Simulation summary

r2SCAN+U gives Fe<sub>2</sub>Y<sub>2</sub>O<sub>7</sub> (space group Fd-3m) a nearest neighbours (Fe–O) of 1.95 Å and a nearest neighbours (Y–O) of 2.17 Å.
r²SCAN predicts that Ti3VC2 (space group Imma) has a nearest neighbours (V–C) of 2.02 Å and a nearest neighbours (Ti–C) of 2.09 Å.
r²SCAN gives Au<sub>3</sub>Ba<sub>2</sub> (space group Cmcm) a nearest neighbours (Au–Au) of 2.78 Å and a nearest neighbours (Ba–Au) of 3.30 Å.
r²SCAN gives monoclinic Ag<sub>2</sub>CO<sub>3</sub> a nearest neighbours (C–O) of 1.28 Å and a nearest neighbours (Ag–O) of 2.22 Å.
r²SCAN predicts that VFe<sub>2</sub>Se<sub>4</sub> (space group C2/m) has a nearest neighbours (Fe–Se) of 2.45 Å and a nearest neighbours (V–Se) of 2.58 Å.
r2SCAN+rVV10 predicts that Zr<sub>3</sub>CrSe<sub>8</sub> (space group R-3m) has a nearest neighbours (Cr–Se) of 2.57 Å and a nearest neighbours (Zr–Se) of 2.68 Å.
r²SCAN predicts that AuAsO<sub>4</sub> (space group C2/c) has a nearest neighbours (As–O) of 1.70 Å and a nearest neighbours (Au–O) of 1.98 Å.
r²SCAN predicts that CdZn3Se4 (space group P-43m) has a nearest neighbours (Zn–Se) of 2.47 Å and a nearest neighbours (Cd–Se) of 2.62 Å.
r2SCAN+rVV10 predicts that VNiTe<sub>4</sub> (space group P2/m) has a nearest neighbours (Ni–Te) of 2.54 Å and a nearest neighbours (V–Te) of 2.70 Å.
r2SCAN+rVV10 gives RaAs<sub>2</sub>F<sub>12</sub> (space group P1) a nearest neighbours (As–F) of 1.68 Å and a nearest neighbours (Ra–F) of 2.83 Å.
r2SCAN+U predicts that Ruddlesden–Popper FeSr<sub>2</sub>O<sub>3</sub>F has a nearest neighbours (Fe–O) of 1.91 Å, a nearest neighbours (Sr–O) of 2.46 Å and a nearest neighbours (Sr–F) of 2.48 Å.
r2SCAN+rVV10 predicts that wurtzite ZnTe (space group P63mc) has a nearest neighbours (Zn–Te) of 2.63 Å.